Simulation summary

Task: estimate the r2SCAN result for Sc in dilute solid solution in C₃GaZr₄ (P6₃/mmc, hexagonal).
Answer: enthalpy of dissolution per Sc atom -0.74 eV, enthalpy of solution of Sc at saturation 0.21 eV and change in crystal volume on incorporating a single scandium impurity 1.6 Å^3